DFT results

InSCl in P3m1, trigonal by HSE06+D3 → volume 29 Å³ per atom